- hexagonal AlTi2N (No. 194), bound F–vacancy pair, with the vacancy on the Al site,, F adjacent to 3 Ti: r²SCAN+rVV10 on rescaled r²SCAN geometries (remark: not checked against measurements) binding energy of interstitial fluorine to the vacancy excluding ZPE (positive for attraction) 2.06 eV, trapping energy of interstitial fluorine at the vacancy (positive if trapping is favourable, including r2SCAN zero-point energy) 2.04 eV